a vacant O site at the 180° domain wall lying in the (100) plane of the polar o-phase (Pca2₁) of HfO2 (with the tetragonal pattern reversed and the polar layers in register, charge +2, defect at (0.25, 0.75, 0.25) of the non-polar parent's cell, 3-fold O site, one defect per 51 Å² of wall) was studied in r2SCAN on r2SCAN+rVV10 geometries (remark: not checked against measurements; uncorrected for its images' field, which can attract the wall), where its magnitude of the energy change of the defect from one domain to the other equals 0.001 eV. Within HSE06 on r2SCAN+rVV10 geometries, aluminum substituted on the hafnium site at the 180° domain wall on (100) in ferroelectric Pca2_1 HfO2 (wall without tetragonal-mode reversal or polar-layer shift, one q = -1 defect per 51 Å² of wall, located at (0.5, 0, 0.5) in the non-polar parent cell) (remark: not checked against measurements; uncorrected for its images' field, which can attract the wall) is found to have a magnitude of the energy change of the defect from one domain to the other of 0.003 eV.